Computed values

formula, space group, case, theory, remark, smallest-magnitude principal value of the ⁶⁹Ga hyperfine tensor [MHz], intermediate-magnitude principal value of the ⁶⁹Ga hyperfine tensor [MHz], ⁶⁹Ga A-tensor eigenvalue of largest magnitude [MHz]
monoclinic GaInO4Zn, P2/m, "Zn on the Ga site, Ga and Zn ordered in rows, charge 0, spin 1/2, about Cs symmetry, nucleus: Ga with 5 O at 1.88 to 2.00 Å, 1.94 Å from the atom with the most spin", HSE06, the isotropic part lacks core polarization, -66.4, -68.8, -70.8
beta-Ga2O3, C2/m, "F on O's site next to a vacancy of Ga, charge 0, spin 1, on the Ga site with 4 O at a mean 1.84 Å and the O site with 3 Ga at a mean 1.91 Å, about C1 symmetry, nucleus: Ga with 6 O at 1.89 to 2.03 Å, part of the defect, 3.69 Å from the atom with the most spin", HSE06, the isotropic part lacks core polarization, -42.8, -43.7, -46.8